cubic Pd-Pt-Cu compound PdPt₃Cu₄ (space group Im3̄m, no. 229) | HSE12s (remark: doubtful: it includes the strain energy of another functional's geometry) | ΔH_mix relative to PdCu (Pm3̄m) and PtCu (Pm3̄m) -4.287 meV per atom